Ge$_3$Sn$_3$N$_8$ (#5); DFT (r2SCAN) (remark: doubtful); mean electronic relative permittivity 6.285
barium selenite (#11); DFT-PBEsol; mean electronic relative permittivity 3.525; long-wavelength refractive index (mean over directions) 1.878
Al2AsP (P-4m2); DFT-PBE (remark: doubtful); mean electronic relative permittivity 8.797; long-wavelength refractive index (mean over directions) 2.966
Ga$_3$BP$_4$ (#215); DFT-PBE; mean electronic relative permittivity 11.11; long-wavelength refractive index (mean over directions) 3.332; birefringence (extraordinary less ordinary index) 0.000
cadmium zirconate (#155); DFT-PBE; mean electronic relative permittivity 5.004; long-wavelength refractive index (mean over directions) 2.237; birefringence (extraordinary less ordinary index) -0.072
PbSi$_3$C$_4$ (#156); DFT-PBEsol (remark: doubtful); mean electronic relative permittivity 8.782; long-wavelength refractive index (mean over directions) 2.963
Sr$_2$GaVO$_6$ (#225); DFT-PBEsol; mean electronic relative permittivity 6.343
B3 silver bromide; DFT (r2SCAN); mean electronic relative permittivity 3.985; long-wavelength refractive index (mean over directions) 1.996; birefringence (extraordinary less ordinary index) 0.000; vs measured: AgBr (Fm-3m): refractive index = 2.25 (printed as n_e); AgBr (NaCl type, Fm-3m): electronic permittivity = 4.62